Computed values

We ran r2SCAN on tetragonal Bi3CoLa2Rh4 (P-4m2, No. 115) and found that its Debye temperature Θ_D from the average sound velocity is 192.8 K. We ran LDA on monoclinic BaO4 (P2/m, No. 10) (on the lattice of SrO4) (remark: doubtful: a missing or small moment may come from starting with too little spin, or none) and found that its density of states within about 0.2 eV of the Fermi energy is 1.190 states/eV per atom. When orthorhombic ordered Si0.5Ge0.4Sn0.1 (Imm2, No. 44) (at 4 GPa) is calculated with GW (G0W0 from HSE06), the computed E_g is 0.62 eV. We ran HSE12s on monoclinic AgCd2Cu3Se4Si2Te4 (C2, No. 5) and found that its computed direct gap E_g,dir is 1.140 eV. When NbPt (Pnma) is calculated with PET-OMat-S (machine-learned potential), the average volume per atom is 16.9 Å^3/atom. When monoclinic H5MnSc (C2/c, No. 15) is calculated with PBEsol, the average volume per atom is 6.8 Å^3/atom. We ran PBEsol on monoclinic Co4CuNiPt4 (Cm, No. 8) (at 3 GPa) and found that its a-axis length is 15.79 angstrom, its lattice parameter b is 2.642 angstrom, its unit cell dimension c is 6.173 angstrom, its calculated density is 15.15 g/cm3, its mean nearest-neighbor separation is 2.477 angstrom and its d_min(Ni–first shell) is 2.518 angstrom. We ran PBEsol on In2B3N5 (I-4m2) (at 4 GPa) and found that its average volume per atom is 8.8 Å^3/atom. We ran PBEsol on orthorhombic Ni5PtRu4 (Amm2, No. 38) (on the lattice of Co4Ni5Pt) and found that its density of states within about 0.2 eV of the Fermi energy is 1.209 states/eV per atom. When orthorhombic HgS2Se2Zn3 (Pmm2, No. 25) is calculated with HLE17, the computed direct gap E_g,dir is 1.492 eV. We ran PBEsol+DMFT on monoclinic FeMg5S6 (C2/m, No. 12) and found that its largest lasting magnetic moment of any d shell in the paramagnetic regime is 3.816 μ_B and its largest equal-time local magnetic moment of any d shell is 3.843 μ_B. We ran HSE06 on GaSiO3 (P-31m) (+0.75% shear strain between [1-100] and [0001]) and found that its computed direct gap E_g,dir is 5.407 eV, its hole effective mass (harmonic mean over directions) is 0.590 m_0, its energy difference ΔE with respect to the unstrained lattice is 0.100 meV atom⁻¹ and its shear component of the stress tensor is 0.343 GPa. We ran PBEsol on tetragonal PtSn3Sr (I4mm, No. 107) and found that its minimum optical phonon frequency ω_min at the Γ point (imaginary modes negative) is 53.04 1/cm. We ran LDA on hexagonal AlCoTi (P-62m, No. 189) and found that its net magnetic moment μ is 0.02 μB per atom. When trigonal AlBiHRb (P3m1, No. 156) is calculated with HSE06 (remark: doubtful), the hole effective mass (harmonic mean over directions) is 0.143 m_0. When chalcopyrite CuGaSe2 (I-42d, No. 122) (+1.2% shear strain between [110] and [001]) is calculated with r²SCAN0, the computed E_g is 2.22 eV. In experiments on unstrained CuGaSe2 (I-42d), the band gap is 1.6 eV.